Simulation summary

* Co<sub>2</sub>AlSi<sub>2</sub> [No. 164], (11-20)-oriented surface, 7.8 Å slab: revPBE (remark: doubtful: it includes the strain energy of another functional's geometry) surface energy 1.46 J/m2
* ZrTiSi<sub>2</sub> [No. 31], (100)-oriented surface, 5.6 Å slab: LDA (remark: doubtful: it includes the strain energy of another functional's geometry) surface energy 2.17 J/m2
* Ni<sub>3</sub>Ga<sub>2</sub>Sb<sub>2</sub> [No. 12], (110)-oriented surface, 3.6 Å slab: PBE surface energy 0.74 J/m2
* MoNiSi [No. 216], (110)-oriented surface, 5.9 Å slab: PET-OMat-S (machine-learned potential) surface energy 1.59 J/m2